DFT results

PBEsol run on Sc2TaNbO8 [C222] (remark: doubtful: the cell and its end members may not have kept one structure) finished: mixing enthalpy with respect to I-4m2 ScTaO4 and I-4m2 ScNbO4 = 0.307 meV/atom